First-principles data

[r²SCAN] orthorhombic Ti3MoCo2Si3 in Amm2, #38, (010) slab, 5.4 Å film: E_surf = 2.6 J/m2
[GGA-PBEsol] rhombohedral FeNi6 in R-3, #148, (10-11) slab, 12.3 Å film: E_surf = 2.8 J/m2
[BEEF-vdW] orthorhombic molybdenum borocarbide in Cmcm, #63, (100) slab, 7.7 Å film (remark: doubtful: it includes the strain energy of another functional's geometry): E_surf = 3.2 J/m2
[GGA-PBEsol] trigonal LaPbSbO6 in P312, #149, (11-20) slab, 5.5 Å film: E_surf = 1.0 J/m2
[GGA-PBEsol] tetragonal VPd3Cu2 in P4/mmm, #123, (110) slab, 11.6 Å film: E_surf = 2.0 J/m2
[DFT-LDA] hexagonal MoNi3 in P63/mmc, #194, (10-10) slab, 8.7 Å film (remark: doubtful: it includes the strain energy of another functional's geometry): E_surf = 3.0 J/m2
[MACE-MPA-0 (machine-learned potential)] cubic ordered Ba0.5Sr0.5 in Fd-3m, #227, (001) slab, 9.6 Å film: E_surf = 0.3 J/m2
[SOGGA] tetragonal Ag2Cu7 in I4/mmm, #139, (110) slab, 7.7 Å film (remark: doubtful: it includes the strain energy of another functional's geometry): E_surf = 1.6 J/m2
[SCAN] brookite TiO2 in Pbca, (010) surface, 4.6 Å film (remark: doubtful: it includes the strain energy of another functional's geometry): E_surf = 1.0 J/m2; vs experiment: TiO2 (brookite, Pbca): mean surface energy 1 J/m² (calorimetry)
[SevenNet-0 (machine-learned potential)] tetragonal Ti4Al5 in I4/mmm, #139, (110) slab, 18.3 Å film: E_surf = 1.6 J/m2
[MS2] B-Ta2O5 in C2/c, (001) surface, 8.0 Å film (remark: doubtful: it includes the strain energy of another functional's geometry): E_surf = 1.6 J/m2
[r2SCAN+rVV10] Ni2AgAl3 in P4/mmm, (110) surface, 8.1 Å film: E_surf = 1.7 J/m2
[PET-MAD-S 1.6 (machine-learned potential)] monoclinic ordered Ga0.5Al0.5P in P2/m, #10, (001) slab, 6.5 Å film: E_surf = 0.7 J/m2
[HSE12s+SOC] monoclinic In3SnBi in C2/m, #12, (110) slab, 8.3 Å film (remark: doubtful: it includes the strain energy of another functional's geometry): E_surf = 0.3 J/m2
[r²SCAN] tetragonal Mn2Fe5Co in I4mm, #107, (100) slab, 9.8 Å film (remark: doubtful): E_surf = 2.2 J/m2
[GGA-PBEsol] monoclinic NaBi2NbO6 in P21/c, #14, (010) slab, 6.0 Å film: E_surf = 0.5 J/m2
[HSEsol] rhombohedral NiCu3Al3 in R3m, #160, (11-20) slab, 5.4 Å film (remark: doubtful: it includes the strain energy of another functional's geometry): E_surf = 1.6 J/m2
[PBEsol+D3(BJ)] orthorhombic Ca2MgSe3 in Immm, #71, (100) slab, 6.1 Å film (remark: doubtful: it includes the strain energy of another functional's geometry): E_surf = 1.2 J/m2
[HSE] tetragonal FeIr3Ga2 in P4/mmm, #123, (101) slab, 11.4 Å film (remark: doubtful: it includes the strain energy of another functional's geometry): E_surf = 2.4 J/m2
[r²SCAN] tetragonal YbGa2Al2 in I4/mmm, #139, (100) slab, 8.3 Å film: E_surf = 1.0 J/m2
[HSE] CoPdNi2 in R3m, (11-20) surface, 7.7 Å film (remark: doubtful: it includes the strain energy of another functional's geometry): E_surf = 1.2 J/m2
[r²SCAN] orthorhombic HfPtGe in Pnma, #62, (001) slab, 7.6 Å film: E_surf = 2.1 J/m2
[GGA-PBEsol] tetragonal Sr2Ag2NiO2Se2 in I4/mmm, #139, (100) slab, 4.0 Å film: E_surf = 0.8 J/m2
[HSE12s] hexagonal Zr4SnPN2 in P-6m2, #187, (11-20) slab, 8.3 Å film (remark: doubtful: it includes the strain energy of another functional's geometry): E_surf = 1.8 J/m2